Simulation summary

We ran DFT-PBE on GeO$_{8}$Si$_{2}$Sn (space group C2) and found that its longitudinal sound speed in the polycrystalline material is 3.823 km/s, its v$_{t}$ (polycrystal) is 2.673 km/s and its Θ$_{D}$ (elastic) is 341.1 K.
Measurements on C (Fd-3m) find a longitudinal speed of sound of 17.5 km/s (diamond), a transverse speed of sound of 12.31 km/s (cubic, 298 K, quasi-isotropic) and a Debye temperature of 2240 K (diamond, 0 K). We ran SevenNet-0 (machine-learned potential) on C (space group Fd$\bar{3}$m) and found that its longitudinal sound speed in the polycrystalline material is 14.71 km/s, its v$_{t}$ (polycrystal) is 8.849 km/s and its Θ$_{D}$ (elastic) is 1632 K.